{"compound": "Ti2NbMoAl12", "space_group": "Pmmm", "method": "PBE", "density of states within about 0.4 eV of the Fermi level [states/eV per atom]": 0.290}
{"compound": "Ba2TiVO6", "space_group": "P4/mmm", "system": "+3% uniaxial strain along [001]", "method": "HSE06", "net moment [μB/atom]": 0.10}